Calculated properties

[PBE0-D3(BJ)/SMD//B3LYP-D4] the aqueous oxidation of the Si-Si bond of SiH2(OH)-Si(OH)3 (a cluster model of silicon) by HO2⁻, 3 further explicit waters, etchant at 1 mol/L, an alternative to the lowest path found, multistep oxidation (remark: this method missed its lab check): overall free-energy barrier ΔG‡ (25 °C, largest climb from the reactants or any earlier minimum) = 40.0 kJ/mol